PET-MAD-S 1.6 (machine-learned potential) run on cubic tripotassium antimonide (Fm-3m, no. 225), (110)-oriented surface, 8.9 Å film finished: surface energy = 0.32 J/m²
LDA run on Ni3Cl5Br (Cm, no. 8) finished: formation energy per atom = -0.76 eV/atom
PET-MAD-S 1.6 (machine-learned potential) run on InAlGaAs3 (C222_1, no. 20) finished: formation energy per atom = -0.46 eV/atom
r²SCAN+D3(BJ)-ATM run on HfZrTi2Si4 (P-1), Ga substituting for Si (next to 1 Hf, 2 Si, 4 Ti and 2 Zr), 1 in 16 (remark: doubtful: it includes the strain energy of another functional's geometry) finished: ΔE_sub = 0.45 eV
LDA run on titania, (001) slab, about 9 Å thick, with S for the outermost O finished: computed smallest direct gap = 2.086 eV
PET-OMat-S (machine-learned potential) run on CrMoCN (P-6m2, no. 187), (11-20)-oriented surface, 5.5 Å film finished: surface energy = 2.51 J/m²
PW91 run on TaIn (Pm-3m) finished: volume = 19.6 Å³/atom
rev-vdW-DF2 run on Hf2ZrSe4Te2 (C2/m, no. 12) finished: formation energy per atom = -1.23 eV/atom
r²SCAN run on cubic cadmium(II) telluride finished: lattice constant a = 6.563 Å; vs measured: a = 6.48 Å (zincblende, 300 K)
HSE run on In3Al3Sb2PAs3 (P31m, no. 157) (remark: doubtful: it includes the strain energy of another functional's geometry) finished: enthalpy of mixing ΔH_mix from the P3m1 end members InAlPAs and InAlSbAs = -8.608 meV/atom
MACE-MPA-0 (machine-learned potential) run on PtNiGeSi (Pmc2_1, no. 26) (remark: without LO-TO splitting) finished: highest optical phonon frequency at Γ = 357 1/cm
GGA-PBE run on ordered NbAs0.5P0.5 (Imm2, no. 44), (010)-oriented surface, 3.4 Å film (remark: doubtful: the gap is so narrow that the bands may be crossed or inverted) finished: computed bandgap energy = 0.08 eV
GGA-PBEsol run on InGaSSe, neutral Se-site vacancy in a sheet, 36-atom cell (remark: doubtful) finished: E_vac − E_CBM = 4.74 eV
PBE+D3(BJ) run on In2Al3AsSb4 (R3m, no. 160), (11-20)-oriented surface, 6.7 Å film finished: computed bandgap energy = 0.26 eV
r²SCAN+rVV10 run on B6C3SeS2, two-dimensional structure (remark: doubtful: it includes the strain energy of another functional's geometry) finished: mixing energy relative to isostructural B2CSe and B2CS sheets = -10.55 meV/atom
rev-vdW-DF2 run on Ni2P2S3Te3 (Cm, no. 8), two-dimensional structure, 2 layers finished: cleavage energy Ecl = 0.35 J/m²